Simulation summary

r²SCAN run on tetragonal Cr₄ScTmSi₄ in P4/mmm, No. 123 finished: formation energy = -0.51 eV per atom
r²SCAN+U run on LiCo(PO4)(OH) in P-1 finished: density = 3.72 g/cm³, energy above competing phases = 3 meV/atom
r²SCAN run on RuOs2Ir in Amm2 finished: volume = 13.9 Å³ per atom
r²SCAN+D4 run on rhombohedral BiPtLa₂Sb in R3m, No. 160 finished: bulk modulus = 76 GPa
r²SCAN+rVV10 run on monoclinic MoBiO₄ in P2₁/c, No. 14 finished: formation energy = -1.81 eV per atom
r²SCAN run on SrCrSnAs2 in C2/m finished: formation energy = -0.63 eV per atom
r²SCAN run on hexagonal BeFe₃Zr₃Si₂ in P6̄2m, No. 189 (remark: the magnetic order is undecided) finished: largest atomic moment = 2.65 μB, magnetisation = 0.55 T, size of the spin polarisation at Fermi level = 19 %
optB86b-vdW run on Ge2Si2Te3 in R-3m finished: volume = 26.8 Å³ per atom
PBEsol run on tetragonal Pd₂NiLi in P4/mmm, No. 123 (remark: the magnetic order is undecided) finished: net magnetic moment = 0.12 μB per atom
r²SCAN run on orthorhombic GaPtIr₂Mn₄(001) in Imm2, No. 44 finished: surface energy = 1.69 J/m²
r²SCAN+U run on tetragonal ZrNiMgO₄ in P4₁22, No. 91 finished: volume = 11.7 Å³ per atom
r²SCAN run on tetragonal Be₂SiON₂ in I4̄m2, No. 119 finished: net magnetic moment = 0.00 μB per atom
r²SCAN run on tetragonal Al₂AgCr in P4/mmm, No. 123 finished: largest atomic moment = 3.27 μB, magnetisation = 0.00 T, size of the spin polarisation at Fermi level = 0.00 %, lead of parallel spins over the best other order = -162 meV per magnetic atom
r²SCAN run on KTa36W4Te10 in I4/m, no spin finished: calculated band gap = 0.00 eV
r²SCAN+rVV10 run on orthorhombic Mn₄CsAsTe₃ in Amm2, No. 38 finished: shear modulus = 11 GPa, Young's modulus = 26 GPa
r²SCAN+rVV10 run on monoclinic Al₂O₅C in C2/c, No. 15 finished: density = 3.00 g/cm³, energy above competing phases = 64 meV/atom, cohesive energy = 6.24 eV/atom
r²SCAN+rVV10 run on BiScIrO6 in P312 finished: formation energy = -1.78 eV per atom
r²SCAN+U run on MnFe2IrO6 in R3 finished: volume = 10.5 Å³ per atom
r²SCAN run on tetragonal YCeH₄ in P4/mmm, No. 123 finished: formation energy = -0.73 eV per atom
r²SCAN+U run on trigonal Mo₄Cr₂O₉ in P3̄c1, No. 165 finished: shear modulus = 79 GPa, Young's modulus = 211 GPa
r²SCAN+U run on monoclinic Fe₆MnCo₃ZnGeO₁₆ in Cm, No. 8 finished: net magnetic moment = 0.79 μB per atom
r²SCAN run on Zr8CrCo15 in R-3m finished: shear modulus = 74 GPa, Young's modulus = 191 GPa
r²SCAN run on CsCl-type ZnAu(221) finished: surface energy = 0.94 J/m²
r²SCAN run on MnAlSi in P4/nmm, no spin finished: volume = 11.9 Å³ per atom